## bilayer of α-In2Se3-type Ga2S3 (fourfold side down) in AbBcA CbBaC stacking, stacking sequence read from the bottom up, capital letters denote anions
optB86b-vdW results
remark: not checked against measurements; sensitive to the choice of valence shells
energy relative to AbBcA BaAcB stacking: 1.88 meV per unit cell
van der Waals gap (distance between facing atomic planes): 3.103 angstrom

## bilayer of α-In2Se3-type Ga2Se3 (fourfold side down) with its upper layer shifted 7/12 of the cell's long diagonal from AbBcA AcCbA stacking, sites lettered from the bottom, anions in capitals, AbBcA BaAcB is at 1/3
r2SCAN+rVV10 results
remark: not checked against measurements
energy relative to AbBcA BaAcB stacking: 10.11 meV per unit cell
van der Waals gap (distance between facing atomic planes): 3.331 angstrom
potential step ΔV (upper minus lower vacuum): -2508.9 mV